Simulation summary

tetragonal Zr2TaSi2 in P4/mbm, bismuth incorporated on the silicon sublattice (Bi(Si)), 25% Bi-doped
functional: DFT (r2SCAN)
remark: doubtful: the average over energy may be far from the value at the Fermi level itself, and can even change the other way
density of states within about 0.4 eV of the Fermi level: 0.406 states/eV per atom

Hf2ZrTiSi8 in C222, neutral Hf vacancy, 24-atom cell
functional: DFT (PBEsol)
density of states within about 0.4 eV of the Fermi level: 0.434 states/eV per atom

HfSTe, bromine incorporated on the sulfur sublattice (Br(S)) in a sheet, 8.33% Br-doped
functional: DFT (PBEsol)
density of states within about 0.4 eV of the Fermi level: 0.245 states/eV per atom

tetragonal LaPd6Bi in P4/mmm
functional: r²SCAN+SOC
density of states within about 0.4 eV of the Fermi level: 0.353 states/eV per atom

cubic Ba2CuPoO6 in Fm-3m, phosphorus incorporated on the polonium sublattice (P(Po)), 1 out of 4
functional: DFT (PBEsol)
density of states within about 0.4 eV of the Fermi level: 0.486 states/eV per atom

rhombohedral SnSbAs2 in R3m
functional: v2-sregTM
density of states within about 0.4 eV of the Fermi level: 0.414 states/eV per atom

PdAl2 in Pnma, Li substituting for Pd, 1 in 8
functional: r²SCAN+D3(BJ)
density of states within about 0.4 eV of the Fermi level: 0.230 states/eV per atom

Pt3In2 in P63/mmc
functional: OFR2
remark: doubtful
density of states within about 0.4 eV of the Fermi level: 0.225 states/eV per atom

rhombohedral Sr3SbO6 in R-3, barium incorporated on the strontium sublattice (Ba(Sr)) (site 1 of 2), 1 out of 12
functional: DFT (r2SCAN)
remark: doubtful: the average over energy may be far from the value at the Fermi level itself, and can even change the other way
density of states within about 0.4 eV of the Fermi level: 0.811 states/eV per atom

WP4 in C2/c, As substituting for P (next to 2 P and 2 W), 1 in 24
functional: hybrid DFT (HSE06)
density of states within about 0.4 eV of the Fermi level: 0.070 states/eV per atom

tetragonal TaW8 in I4/mmm
functional: DFT (LDA)
remark: doubtful
density of states within about 0.4 eV of the Fermi level: 0.469 states/eV per atom

Heusler FeCo2Ge in Fm-3m
functional: MS-B86bl
density of states within about 0.4 eV of the Fermi level: 0.559 states/eV per atom
spin polarisation near the Fermi level: -43.31 %
largest spin moment on one atom: 3.039 μB

cubic RuFeIrSi in F-43m, gold incorporated on the ruthenium sublattice (Au(Ru)), 25% Au-doped
functional: WC
density of states within about 0.4 eV of the Fermi level: 0.869 states/eV per atom
spin polarisation near the Fermi level: -57.56 %
net spin moment of the cell: 14.68 μB
largest spin moment on one atom: 2.864 μB

La4Ge3 in I-43d
functional: r²SCAN+SOC
remark: doubtful
density of states within about 0.4 eV of the Fermi level: 0.380 states/eV per atom

trigonal HfPdNiAl in P-3m1
functional: r²SCAN+SOC
density of states within about 0.4 eV of the Fermi level: 0.481 states/eV per atom

tetragonal YAuBi2 in P4/mmm, neutral gold-on-yttrium antisite (Au(Y)), periodic cell with 32 atoms
functional: hybrid DFT (HSE06)
density of states within about 0.4 eV of the Fermi level: 0.427 states/eV per atom

tetragonal V2W in I4/mmm, titanium incorporated on the vanadium sublattice (Ti(V)), 1 out of 18
functional: r²SCAN+rVV10
density of states within about 0.4 eV of the Fermi level: 1.178 states/eV per atom

tetragonal nickel gallium oxide in I4_1/amd
functional: DFT (r2SCAN)
density of states within about 0.4 eV of the Fermi level: 0.430 states/eV per atom
spin polarisation near the Fermi level: -100 %
largest spin moment on one atom: 1.637 μB

rhombohedral Nb4MoS10 in R3m, neutral sulfur vacancy (V(S)) (site 5 of 10), periodic cell with 45 atoms
functional: vdW-DF3-opt1
density of states within about 0.4 eV of the Fermi level: 0.560 states/eV per atom

rhombohedral Mn4GeS8 in R-3m, neutral sulfur vacancy (V(S)) (3-fold site), periodic cell with 26 atoms
functional: DFT (PBEsol)
density of states within about 0.4 eV of the Fermi level: 0.530 states/eV per atom
spin polarisation near the Fermi level: -39.98 %
net spin moment of the cell: 17.62 μB
largest spin moment on one atom: 3.174 μB

tetragonal MgScZr2C in P4/mmm, indium incorporated on the magnesium sublattice (In(Mg)), 1 out of 8
functional: DFT (r2SCAN)
density of states within about 0.4 eV of the Fermi level: 0.524 states/eV per atom

tetragonal TiAu in P4/mmm, neutral hydrogen in an interstitial position (H(i)), periodic cell with 32 atoms
functional: DFT (r2SCAN)
density of states within about 0.4 eV of the Fermi level: 1.117 states/eV per atom

monoclinic Zr6NbMoC8 in C2/m
functional: r²SCAN+SOC
density of states within about 0.4 eV of the Fermi level: 0.236 states/eV per atom

trigonal Mg6Ag2Ga in P-3m1
functional: N12-SX
remark: doubtful
density of states within about 0.4 eV of the Fermi level: 0.227 states/eV per atom

tetragonal LaAuIn5 in P4/mmm, neutral lanthanum-on-gold antisite (La(Au)), periodic cell with 28 atoms
functional: vdW-DF-C09
density of states within about 0.4 eV of the Fermi level: 0.521 states/eV per atom

hexagonal Y3Rh3In2 in P6_3/mcm, neutral yttrium vacancy (V(Y)), periodic cell with 32 atoms
functional: DFT (r2SCAN)
density of states within about 0.4 eV of the Fermi level: 0.592 states/eV per atom

tetragonal HfNbIn in I4mm, neutral niobium-on-indium antisite (Nb(In)), periodic cell with 27 atoms
functional: mTASK
density of states within about 0.4 eV of the Fermi level: 0.715 states/eV per atom

famatinite (Cu3SbS4), silicon incorporated on the sulfur sublattice (Si(S)), 1 out of 16
functional: DFT (r2SCAN)
density of states within about 0.4 eV of the Fermi level: 0.309 states/eV per atom

orthorhombic ordered TaSi0.5Ge0.5 in Pmm2, neutral tantalum-on-silicon antisite (Ta(Si)), periodic cell with 32 atoms
functional: MS-PBEl
density of states within about 0.4 eV of the Fermi level: 0.435 states/eV per atom

FeNb2S6, neutral sulfur vacancy (V(S)) (site 2 of 3) in a sheet, periodic cell with 27 atoms
functional: DFT (PBEsol)
density of states within about 0.4 eV of the Fermi level: 0.402 states/eV per atom
spin polarisation near the Fermi level: -41.89 %
net spin moment of the cell: 6.16 μB
largest spin moment on one atom: 2.536 μB

tetragonal Pd12CuIn3 in P4/mmm, cadmium incorporated on the indium sublattice (Cd(In)) (site 1 of 2), 1 out of 6
functional: hybrid DFT (HSE06)
density of states within about 0.4 eV of the Fermi level: 0.522 states/eV per atom

monoclinic YIn2SnSe4 in P2/m
functional: DFT (r2SCAN)
density of states within about 0.4 eV of the Fermi level: 0.302 states/eV per atom